Computed values

At the HSE level, the (110) surface of monoclinic Y2NiF8 (C2/m) (11.0 Å thick film) shows an electron affinity (EA) of 1.58 eV.
At the LDA level, the (001) surface of monoclinic SiGe (C2/m) (6.7 Å thick hydrogen-passivated film) (remark: doubtful: the cell's symmetry or starting geometry may have kept it from a lower structure) shows an electron affinity (EA) of 3.62 eV.